Calculated properties

Rh2RuTi (space group P4/mmm) by LDA (VWN) => calculated band-gap energy 0.00 eV
Pd2ReTi3 (space group P4/mmm) by r2SCAN+rVV10 => calculated band-gap energy 0.00 eV
CdCN2 (cadmium carbodiimide) (space group R-3m), biaxially strained by +1.6% in the (11-20) plane by r2SCAN meta-GGA => calculated band-gap energy 2.65 eV
CdMg3S3Se (space group Cm) by GGA-PBEsol => calculated band-gap energy 2.27 eV
InCuSiS4 (space group I-4), keeping the CuInSiSe4 lattice by MS0 => calculated band-gap energy 1.21 eV
Bi2Ti4Sb5As (space group Amm2), biaxially strained by +1.2% in the (010) plane by HSEsol => calculated band-gap energy 0.00 eV
Al3AsSb2 (space group Pmm2) by HSEsol => calculated band-gap energy 1.20 eV
Cs3TlF4 (space group R3m), +2% biaxial strain in the (0001) plane, other dimensions held by GW (G₀W₀@r2SCAN) => calculated band-gap energy 6.69 eV
Zr3C2 (space group R-3m) by TM => calculated band-gap energy 0.00 eV
AlB2-type TiB2 (space group P6/mmm) by GGA-PBEsol => calculated band-gap energy 0.00 eV [measured: band gap = 0 eV (a metal, no gap)]
V3S3SeTe2 (space group Cm) by HISS (remark: doubtful: the k-points may have missed a band edge, or a crossing of bands) => calculated band-gap energy 0.81 eV
niobium germanium carbide MAX phase (space group P63/mmc) by LAK => calculated band-gap energy 0.00 eV [measured: band gap = 0 eV (a metal, no gap)]
Bi3Cu4Ag4Sb (space group P-43m) by GGA-PBEsol => calculated band-gap energy 0.00 eV
In3P2As (space group Cm) by Hartree-Fock => calculated band-gap energy 6.26 eV
IrSF (space group P3m1), pressurized to 4 GPa by DD-PBE0 => calculated band-gap energy 1.88 eV
In3Li (space group Pm-3m) by HISS+SOC => calculated band-gap energy 0.00 eV
Al2InScO6 (space group P-3m1) by DD-RSH-CAM => calculated band-gap energy 6.10 eV
Ta2Ca3O8 (space group C2/m), keeping the Ca3V2O8 lattice by HSE06 hybrid DFT => calculated band-gap energy 5.79 eV
KAu (potassium auride) (space group P-6m2) by GGA-PBEsol => calculated band-gap energy 1.43 eV
CdS (cadmium(II) sulfide) (space group P42/mnm), under uniaxial strain of -1.2% in the [110] direction by DD-r2SCANH+SOC => calculated band-gap energy 2.84 eV [measured: unstrained CdS (wurtzite, zincblende): band gap = 2.42 eV (300 K, direct)]
Hg3MgSe2Te2 (space group P3m1), pressurized to 8 GPa by DFT-LDA => calculated band-gap energy 0.00 eV
CoTa4Si (space group I422), uniaxial [110] strain of +1.6%, laterally clamped by HSE03+SOC => calculated band-gap energy 0.00 eV
NbTaTi2N4 (space group I4/mmm) by HISS+SOC => calculated band-gap energy 0.00 eV
Ba2AlTaO6 (barium aluminum tantalate) (space group Fm-3m) by SCAN => calculated band-gap energy 4.04 eV
SnAuCu (space group F-43m), keeping the CuInSn lattice by HSE06 hybrid DFT => calculated band-gap energy 0.00 eV
CdAg2GeSe2Te2 (space group C2) by HSE06 hybrid DFT => calculated band-gap energy 0.73 eV
LaYSi2 (space group Pmc21) by r2SCAN meta-GGA => calculated band-gap energy 0.00 eV
SrBO3 (space group P1) by DD-PBE0+SOC => calculated band-gap energy 7.62 eV
SiSn (space group R-3m), under uniaxial strain of +1% in the [0001] direction by DFT-LDA => calculated band-gap energy 0.00 eV
SiH3Br (silyl bromide) (space group Cmc21), pressurized to 4 GPa by PBE0 => calculated band-gap energy 6.15 eV
Ta2NiIrPt2Zn2 (space group C222), +0.8% biaxial strain in the (001) plane by r2SCAN meta-GGA => calculated band-gap energy 0.00 eV
YWN3 (space group P21/m) by DFT-LDA => calculated band-gap energy 1.36 eV